Compound & Symmetry & Case & Method & Remark & Result \\
\hline
TiPd3 & Pmmn & +3% biaxial strain in the (001) plane, other dimensions held & SOGGA & doubtful: the average over energy may be far from the value at the Fermi level itself, and can even change the other way & electronic DOS in a window of about ±0.2 eV centered on the Fermi energy 0.545 states/eV per atom \\
tetragonal intermetallic Fe4Ni5 & I4/mmm, No. 139 & - & r2SCAN & - & a-axis length 7.622 angstrom; c-axis length 3.462 angstrom; crystal density 8.532 g/cm3; average nearest-neighbor distance 2.464 angstrom \\
tetragonal intermetallic Y2Zn2Tl & P4/mbm, No. 127 & - & PET-OMAD-S (machine-learned potential) & - & formation energy per atom -0.41 eV per atom \\
TiMoReSe6 & P3m1 & - & HSE06 & - & calculated bandgap 0.00 eV \\
rhombohedral tantalum vanadium chromium nitride Ta3VCrN5 & R3m, No. 160 & - & HSE06 & - & calculated bandgap 0.00 eV \\
rhombohedral Cd4SnSe2Te3 & R3m, No. 160 & - & PET-MAD-S 1.6 (machine-learned potential) & - & incompressibility 52 GPa \\
trigonal RuFeZrSr3O9 & P3m1, No. 156 & - & r2SCAN & doubtful & average nearest-neighbor distance 2.091 angstrom; a-axis length 5.569 angstrom; c-axis length 6.848 angstrom; Zr-site bond length averaged over the 6 nearest neighbours 2.057 angstrom \\
orthorhombic copper scandium indium sulfide Cu2ScInS4 & P222_1, No. 17 & - & MACE-MPA-0 (machine-learned potential) & - & average volume per atom 21.7 Å³ per atom \\